* sulphotsumoite (Bi3Te2S), W substituting for Bi (next to 3 S), with 4.17% tungsten: revM11 (remark: doubtful: the moment doesn't fit the electron count, so bands are partly filled on this k-mesh) calculated largest spacing between adjacent energy levels near the Fermi level 0.221 eV, calculated energy gap between occupied and unoccupied states 0.000 eV, total spin moment ms of the cell 1.5 Bohr magnetons, maximum local spin moment 1.667 Bohr magnetons
* LiBaBi (P6_3/mmc, No. 194): PBEsol calculated largest spacing between adjacent energy levels near the Fermi level 0.436 eV, calculated energy gap between occupied and unoccupied states 0.436 eV
* TaPO5 (P4/nmm, No. 129), neutral O self-interstitial, 28-site supercell: DD-RSH-CAM calculated largest spacing between adjacent energy levels near the Fermi level 6.253 eV, calculated energy gap between occupied and unoccupied states 6.253 eV
* BaPbZr2O6 (Cm), Cl substituting for O (site 2 of 4), 1 in 24: r²SCAN+rVV10 calculated largest spacing between adjacent energy levels near the Fermi level 3.847 eV, calculated energy gap between occupied and unoccupied states 0.000 eV